Calculated properties

interstitial O near the interfaces of the HfO2/SiO2 stack on Si(110), 1.1 Å into the amorphous HfO2 from interface 3, the second interface of SiO2 with HfO2, bonded to 3 Hf + 1 O at charge 0, bonded to 2 Hf at charge -2 by HSE06 (remark: one site in one model; one charge is only metastable; its depth differs with its charge; this method missed its lab check) => (0/-2) charge transition level above the Si VBM -0.58 eV, Ec − E(0/-2), Si 1.70 eV, defect level (0/-2) above EV of a-HfO2 2.04 eV, (0/-2) charge transition level below the CBM of amorphous HfO2 3.51 eV, defect level (0/-2) above EV of a-SiO2 2.66 eV, (0/-2) charge transition level below the CBM of amorphous SiO2 4.81 eV
an O vacancy near the interface of ZrO2/SiO2 on Si(001), 1.8 Å into the amorphous ZrO2 from interface 3, the second interface of SiO2 with ZrO2, at a site bonded to 3 Zr by HISS (remark: one site in one model; the glass itself may hold the carrier; a lower structure may be missing; the same calculation in HSE06 missed its lab check) => (+2/+1) charge transition level above the Si VBM 1.14 eV
near-interface O interstitial in SiO2/Si(001), d = 0.4 Å into Si from interface 1, 2-fold Si coordination for q = +2, 2-fold for q = -2 by HISS (remark: one site in one model; one charge is only metastable; includes a wider rearrangement of the stack; the defect moves or rebonds away from this site; its depth differs with its charge; the same calculation in HSE06 missed its lab check) => (+2/+1) charge transition level above the Si VBM -0.01 eV, (+2/0) charge transition level above the Si VBM -1.28 eV, (+1/0) charge transition level above the Si VBM -2.55 eV
titanium on the silicon site near the Si4O5N2/silicon(001) interface, z = 3.1 Å into Si, with z = 0 at interface 1 by r²SCAN (remark: one site in one model) => (0/-1) charge transition level above the Si VBM 0.76 eV
Si vacancy with added H near the interface of HfO2 on Si(001), depth 3.1 Å in the Si, upper (001) face against HfO2, interface 1 by HSE06 (remark: one site in one model; one charge is only metastable; this method missed its lab check) => (-1/-2) charge transition level above the Si VBM 1.42 eV
O-for-N substitution at an N dangling-bond site back-bonded to two Si, near the Si2N2O/Si(001) interface, at a depth of 0.4 Å in amorphous Si2N2O from interface 1 by r²SCAN (remark: one site in one model; a metastable level in HSE06; the same calculation in HSE06 missed its lab check) => (+2/+1) charge transition level above the Si VBM 0.26 eV
near-interface H interstitial in Si3N4/Si(111), site in a-Si3N4 at 3.1 Å from interface no. 2, coordinated by 2 Si in the +1 state and by 1 Si in the -1 state by HSE06 (remark: one site in one model; one charge is only metastable; includes a wider rearrangement of the stack; not converged with the cell's size; its depth differs with its charge; this method missed its lab check) => (+1/-1) charge transition level above the Si VBM 1.35 eV, Ec − E(+1/-1), Si -0.22 eV, defect level (+1/-1) above EV of a-Si3N4 2.68 eV, (+1/-1) charge transition level below the CBM of amorphous Si3N4 1.77 eV
interstitial O near the interfaces of the Hf0.5Zr0.5O2/SiO2 stack on Si(001), 0.7 Å into the amorphous SiO2 from interface 2, the first interface of SiO2 with Hf0.5Zr0.5O2, bonded to 1 Hf + 2 Zr at charge 0, bonded to 1 Hf + 2 Si at charge -2 by r²SCAN (remark: one site in one model; one charge is only metastable; the defect moves or rebonds away from this site; its depth differs with its charge; the same calculation in HSE06 missed its lab check) => (0/-1) charge transition level above the Si VBM -0.14 eV, (0/-2) charge transition level above the Si VBM -1.59 eV